crystal  case  theory  remark  largest free energy barrier at 25 °C measured from the reactants or any preceding minimum [kJ/mol]  log10 of the reaction rate per bond in 1/s from the Eyring equation at 25 °C with 1 M etchant
oxidation reaction between aqueous ethaneperoxoic acid and the germanium-silicon bond of Ge(OSiH₃)₃-SiH₃ (cluster representation of SiGe with its native oxide on top)  3 additional explicit water molecules, 1 M etchant, stepwise oxidation  PBE0-D3(BJ)/SMD//B3LYP-D4  this method missed its lab check; ωB97M-V's barriers for Ge and SiGe are far above those from measured etch rates  44.6  5.0